Calculations on a Si atom (in C5H16NSi2; bonded to N and 2 C, and to Ru of the surface) of reacted SiMe3(NHSiMe3) (split into C5H16NSi2 (on Ru) and CH3 (on Ru)) on bare Ru(0001) (coverage 0.99 per nm²) with r²SCAN ΔSCF on r²SCAN+rVV10 geometries (remark: its lab check passed, but had no case like this; other products may be lower) yield a core-level Si 2p3/2 binding energy (from the Fermi level, calibrated to one measured line) of 100.12 eV.
With r²SCAN+rVV10, we obtain for a parallel bilayer of WSe2 midway between AbA BcB and AbA CaC stacking (at +4% biaxial strain, sites lettered from the bottom, anions in capitals) (remark: not checked against measurements) an energy relative to AbA BcB stacking of 17.11 meV per unit cell and an interlayer spacing between the facing atomic planes of 3.328 Å.
With RPBE-D3//r²SCAN+rVV10, we obtain for adsorption structure of F₂ on dehydrated a-SiO₂ bearing 1.4 free OH nm⁻² and strained, surface-exposed silicon atoms (not dissociated, surface concentration 0.69E14 cm-2) (remark: the same calculation in r2SCAN+rVV10 missed its lab check; one small patch, and a learned potential made the glass; the surface is metastable, as it has a lower form; at best metastable, as a reacted form is lower in r2SCAN+rVV10) an adsorption energy (negative if bound) of -0.09 eV.
With HSE06 ΔSCF on r²SCAN+rVV10 geometries, we obtain for a surface Zn atom (bonded to 4 O; 1.1 Å below the adsorbate-free surface's top heavy atom) beside intact adsorbed TiCl4 on amorphous InGaZnO₄ surface with OH at an areal density of 6.9 nm⁻² (surface concentration Γ = 0.86 nm⁻²) (remark: its lab check passed, but had no case like this; one small patch, and a learned potential made the glass; the surface is metastable, as it has a lower form; a bond of the surface opens) a core-level Zn 2p3/2 binding-energy shift (relative to the substrate's own line) of 0.95 eV.
With ωB97M-V/SMD//B3LYP-D4, we obtain for H₃O⁺-mediated Sn–O bond hydrolysis in Sn(OH)₃–OSn(OH)₃ (SnO₂ cluster model) in aqueous solution (hydrolysis reaction, 4 additional explicit waters, etchant concentration 1 mol/L) (remark: this method missed its lab check; the change with temperature is unreliable; the metal has fewer neighbors than in many solids, so may react far more easily than its film; the metal may hold too few waters; ωB97M-V's barriers on metals are below measured ones; forms with a further bridge, which can be much lower, were left out) a Gibbs energy barrier at 80 °C (largest rise from the reactants or any minimum reached first) of 41.8 kJ/mol, a log10 of the Eyring rate per bond in s⁻¹ (80 °C, 1 mol/L of etchant) of 6.7, a Gibbs energy barrier at 160 °C (largest rise from the reactants or any minimum reached first) of 42.6 kJ/mol and a log10 of the Eyring rate per bond in s⁻¹ (160 °C, 1 mol/L of etchant) of 7.8.
Calculations on the loss of NH₂ from Te(NH₂)₂ to give Te(NH₂) in the gas phase with PBE0-D3(BJ)//ωB97X-D3(BJ) (remark: not checked against measurements) yield a bond dissociation energy at 0 K of 2.25 eV.
Calculations on a C atom (bonded to H, C and S, and to Mo of the surface) of intact adsorbed thiophene on bare Mo(110) (coverage 0.89 per nm²) with RPBE ΔSCF on r²SCAN+rVV10 geometries (remark: not checked against measurements; at best metastable, as a reacted form is lower) yield a core-level C 1s binding-energy shift (relative to C bonded to H, C and S in gaseous thiophene, after adding the adsorbate-free surface's work function) of -2.02 eV.
With r²SCAN+rVV10, we obtain for the reaction Si-H + HCl → Si-Cl + H2 of one molecule with one Si-H bond in hydrogenated amorphous silicon carbide (a-SiC:H, 42 at.% H, Si₄₀C₄₄H₆₀ cell) (one representative site, reacting bond 1.48 Å, attacked Si coordinated by H (1.48 Å) and 3 C (1.85, 1.87, 1.89 Å), leaving H by 1 Si) (remark: barely checked against measurements; the glass is a bond-switching model; probably about 0.2 eV too low, to judge by coupled cluster on molecules) a transition-state energy (relative to the free gas and the empty glass) of 1.69 eV and an activation barrier (from the molecule's lowest state beside the bond) of 1.64 eV.
With harmonic transition-state theory on r²SCAN+rVV10//rev-vdW-DF2, we obtain for the reaction NiCp(NO)* → Ni(cyclo[CCHCHCHCH])(NO)* + H* on Ni/Si-terminated NiSi(111) (remark: the same calculation in rev-vdW-DF2 missed its lab check on barriers) a log10 of the forward rate constant in s⁻¹ (200 °C) of -3.2, a log10 of the forward rate constant in s⁻¹ (300 °C) of -0.4, a log10 of the forward rate constant in s⁻¹ (400 °C) of 1.6, a log10 of the backward rate constant in s⁻¹ (300 °C, per site at unit coverages) of -2.9 and a log10 of the reaction probability per collision from the gas (300 °C) of 0.0.
With GGA-PBEsol, we obtain for zinc blende AlN with B on 12.5% of the cation sites and Y on 12.5% of the cation sites (stress-free, one quasi-random Al36B6Y6N48 cell) (remark: not checked against measurements) a lattice constant a of 4.412 Å.
Calculations on the reaction Hf(N(CH3)2)(NH)* + H* → Hf(NH)* + HN(CH3)2* on Hf/N-terminated HfN(100) with rev-vdW-DF2 (remark: this method missed its lab check; the program warned about an electronic state; the saddle is only one stage's, and another may be higher; DFT didn't follow the whole path) yield an activation barrier from the separately adsorbed reactants of 2.27 eV.
With RPBE//rev-vdW-DF2, we obtain for SiH₃F* -> SiH₃* + F* on RhSi(011) with the MnP structure, Si-terminated, in the b < a < c setting (remark: not checked against measurements) a reaction energy (each species adsorbed separately) of -0.89 eV.
With r²SCAN+rVV10//rev-vdW-DF2, we obtain for scission of chemisorbed Co(CH₂CHCH) into adsorbed Co and adsorbed CH₂CHCH on Si-terminated CoSi₂(111) (remark: this method puts whole depositions too far uphill) a reaction energy (each species adsorbed separately) of -0.27 eV.
Calculations on the band of the antisymmetric N-H stretch of weakly hydrogen-bonded NH2 bonded to Si (2 modes per cell) at the reacting site before the step N-H* + SiMe3Cl → N-SiMe2Cl* + CH4 on β-Si3N4(0001) with 6.0 NH2 and 6.0 NH per nm² (1.5 nm² cell) with rev-vdW-DF2 yield a mean length of the stretching bonds of 1.021 Å.
With CCSD(T)//ωB97X-D3(BJ), we obtain for the dissociation of MoI₂ into MoI and I in the gas phase (remark: not checked against measurements) a bond dissociation energy at 0 K of 2.54 eV.
With GGA-PBEsol, we obtain for a random distribution of interstitial hydrogen in hexagonal Co [P6₃/mmc] (defect-to-lattice-site ratio 3.1:100, initial spin moments aligned parallel) a rough share of the projected density of states at the Fermi level (on Co) of 100 % and a rough share of the projected density of states at the Fermi level (on H) of 0.0 %.
Calculations on the fluorine–nitrogen-vacancy complex in the vicinity of the Si(001)–Si₃N₄ interface (at a depth of 0.1 Å in the Si from interface 1) with HISS (remark: one site in one model; not checked against measurements) yield a binding energy (positive if bound) relative to a free F atom (charge +1 before and after) of 5.67 eV, a binding energy (positive if bound) relative to a free F atom (charge 0 before and after) of 5.84 eV, a binding energy (positive if bound) relative to a free F atom (Fermi level at the VBM of Si) of 5.88 eV, a binding energy (positive if bound) relative to a free F atom (Fermi level at mid-gap of Si) of 5.84 eV and a binding energy (positive if bound) relative to a free F atom (Fermi level at the CBM of Si) of 5.60 eV.
With r²SCAN+rVV10 on r²SCAN geometries, we obtain for ruthenium interstitial in amorphous Ta₃N₅ (total charge +2, sample mean over the set of cells) (remark: not checked against measurements; a learned potential made the glass) a barrier to migrate 10 Å from its lowest site of 3.15 eV.
With ωB97M-V/SMD//B3LYP-D4, we obtain for Si–Ge oxidation by H₂O₂(aq) in SiGe modeled as the SiH₂(GeH₃)-GeH₃ cluster (extra explicit H2O: 3, etchant: 1 mol/L, reaction type: multistep oxidation) (remark: this method missed its lab check; ωB97M-V's barriers for Ge and SiGe are far above those from measured etch rates) a gas-phase electronic part of the Gibbs energy barrier at 25 °C of 68.5 kJ/mol, a continuum solvation part of the Gibbs energy barrier at 25 °C of 11.0 kJ/mol, a zero-point part of the Gibbs energy barrier at 25 °C of -2.5 kJ/mol, a thermal enthalpy part of the Gibbs energy barrier at 25 °C of -0.5 kJ/mol and an entropic (-TΔS) part of the Gibbs energy barrier at 25 °C of 52.4 kJ/mol.
Calculations on polar orthorhombic HfO₂ containing Zr on 25% of the cation sites in a planar arrangement, adjacent cation planes normal to the b axis being filled in turn (unstressed Hf₂₄Zr₈O₆₄ supercell, single-domain, long axis labelled 1, positive 3 along the polarization relative to the fluorite parent phase) with DFT-LDA (remark: not checked against measurements) yield a piezoelectric constant e33 of -1.55 C/m², a piezoelectric constant e31 of -1.25 C/m², a piezoelectric constant e32 of -1.44 C/m², a piezoelectric constant e15 of -0.17 C/m² and a piezoelectric constant e24 of 0.72 C/m².
With transition-state theory on RPBE//r²SCAN+rVV10, we obtain for the reaction Ge (adatom) + Si (top layer) → Ge (top layer) + Si (adatom) (an adatom's exchange into the top layer) on clean Si(001)-(2×1) surface, εxx = εyy = +1.5% (2.44 nm² surface cell) (remark: not checked against measurements; a bare dimer is flat rather than buckled in some state; a spin crossing wasn't calculated; its electronic state is in doubt; on this stretched face a flat dimer may be lower) a log10 of the rate constant of crossing the barrier in s⁻¹ (from an intermediate, 400 °C) of 4.2, a log10 of the rate constant of crossing the barrier in s⁻¹ (from an intermediate, 600 °C) of 6.3, a log10 of the rate constant of crossing the barrier in s⁻¹ (from an intermediate, 800 °C) of 7.5 and a log10 of the rate constant of crossing the barrier in s⁻¹ (from an intermediate, 1000 °C) of 8.4.
Calculations on (In, Nb)-codoped t-ZrO₂ (P42/nmc) with dopants on 3.12% and 3.12% of cation sites, respectively (no applied stress, one SQS realization with cell contents Zr₃₀InNbO₆₄) with r²SCAN+rVV10 (remark: this method missed its lab check) yield an energy relative to the polar Pca21 phase of 25.7 meV per formula unit.
Calculations on a Zn atom (bonded to 3 O; to 4 O without the defect; 2.43 Å from the defect) at an O vacancy holding one H (charge -1; as H on metal; the missing O was bonded to 1 In, 1 Ga and 2 Zn; nearest metals Zn at 1.9 Å, Ga at 1.9 Å, Zn at 2.4 Å, In at 3.2 Å and Ga at 3.4 Å) in amorphous indium gallium zinc oxide with an atomic ratio of In:Ga:Zn = 3:1:2 with r²SCAN (remark: not checked against measurements; a learned potential made the glass; it may ionize in a larger cell; metals trap two of the electrons, and in HSE06 such forms are almost never as stable as charge +1; without the cell's charged background, about 0.2 eV higher per unit of positive charge; with the core hole its sign may differ) yield an initial-state Zn 1s binding-energy shift (relative to its element's mean in the defect-free film) of 0.82 eV and an initial-state Zn 1s binding-energy shift (relative to the same atom without the defect) of 0.67 eV.
Calculations on D8m Si₃W₅ with LAK (remark: not checked against measurements) yield a ballistic conductance per area (across the (001) plane) of 0.424 ×10¹⁵ S/m², a ballistic conductance per area (across the (100) plane) of 0.490 ×10¹⁵ S/m², a ballistic conductance per area (across the (110) plane) of 0.467 ×10¹⁵ S/m², a ballistic conductance per area (across the (101) plane) of 0.453 ×10¹⁵ S/m², a ballistic conductance per area (across the (111) plane) of 0.462 ×10¹⁵ S/m² and a ballistic conductance per area (mean over all planes) of 0.474 ×10¹⁵ S/m².
Calculations on the Σ9 (771)/(-5-57)[1-10] asymmetric tilt grain boundary in diamond-cubic C with r²SCAN (remark: a lower structure may exist) yield a shortest C-C distance of 1.44 Å.
Calculations on the gas-phase reaction RhCp(C2H4)2 + H2 → RhH(C2H4)2 + CpH with ωB97M(2)//PBE0-D3(BJ) (remark: not checked against measurements; far from the other functionals) yield a reaction enthalpy at 298 K of 202.6 kJ/mol.
With RPBE//rev-vdW-DF2, we obtain for the reaction CH3C(CH)N* → CH3C(C)N* + H* on Al-terminated Al3Ta(110) (remark: not checked against measurements) a reaction energy (each species adsorbed separately) of 0.61 eV.
With r²SCAN-D4//ωB97X-D3(BJ), we obtain for gaseous WCl6 (name: tungsten hexachloride) (remark: not checked against measurements) a vertical ionization energy of 10.53 eV, an adiabatic ionization energy of 10.06 eV, a vertical electron affinity of 3.58 eV, an adiabatic electron affinity of 3.84 eV and an anion vertical detachment energy of 3.88 eV.
With ωB97M-V/SMD//B3LYP-D4, we obtain for acidic Si-O hydrolysis of Si(OH)₃-OHf(OH)₃ (Hf silicate cluster) with H₃O⁺(aq) (3 extra explicit H2O, [etchant] = 1 M, associative pathway) (remark: this method missed its lab check; includes the metal's uptake of water; the metal may hold too few waters; forms with a further bridge, which can be much lower, were left out) a Gibbs energy of the product complex relative to the separated reactants (25 °C) of -42.4 kJ/mol.
Calculations on an O atom (bonded to 1 In, 1 Ga and 2 Zn; 3.41 Å from the defect) at an O vacancy (charge 0; the missing O was bonded to 3 In and 1 Ga; nearest metals In at 2.0 Å, In at 2.1 Å, In at 2.3 Å, Ga at 2.6 Å and In at 3.5 Å) in amorphous indium gallium zinc oxide with an atomic ratio of In:Ga:Zn = 5:1:3 with r²SCAN (remark: not checked against measurements; a learned potential made the glass; it may ionize in a larger cell; with the core hole its sign may differ) yield an initial-state O 1s binding-energy shift (relative to its element's mean in the defect-free film) of 0.27 eV and an initial-state O 1s binding-energy shift (relative to the same atom without the defect) of -0.11 eV.
With r²SCAN (VASP), we obtain for V on Si's site at the single Shockley stacking fault (3,1) on (0001) in SiC [P63mc] (4H polytype, Zhdanov numbers counted towards the Si face, charge +1, relative to its cubic site in the bulk on the polar fault's lower-energy side) (remark: not checked against measurements; uncertain by about 0.005 eV from the potential step across the fault) a site energy (0.9 Å from the fault's middle towards the anion face, in cubic stacking) of 0.041 eV, a site energy (1.6 Å from the fault's middle towards the cation face, in hexagonal stacking) of 0.058 eV, a site energy (3.5 Å from the fault's middle towards the anion face, in cubic stacking) of 0.005 eV, a site energy (4.1 Å from the fault's middle towards the cation face, in hexagonal stacking) of 0.029 eV and a site energy (14.2 Å from the fault's middle towards the cation face, in hexagonal stacking) of 0.024 eV.
With B3LYP-D4/C-PCM, we obtain for the first transition state in the aqueous cleavage of the Ge-Ge bond of GeH(SiH3)2-GeH3 (a cluster model of SiGe) by OH⁻ (3 further explicit waters, etchant at 1 mol/L, direct path with no adduct; at this point: Ge-O forms, Ge-Ge breaks and H transfer) a Ge-Ge distance (bond to the leaving group) of 2.675 Å, a magnitude of the imaginary frequency of 57 cm-1, a Ge-O distance (forming bond) of 2.152 Å and an angle between the forming bond and the bond to the leaving group of 173 degrees.